Calculations on In3GaTeSe3 [P3m1] (+2% uniaxial strain along [0001]) with PBE+D3(BJ) yield a unit-cell parameter a of 4.036 Å, a unit cell dimension c of 17.07 Å, a density ρ of 5.370 g/cm^3, a nearest-neighbor distance averaged over all atoms of 2.657 Å, a shortest bond length from Ga to its first coordination sphere of 2.629 Å and a longest center-to-vertex distance in the Ga coordination polyhedron of 2.673 Å.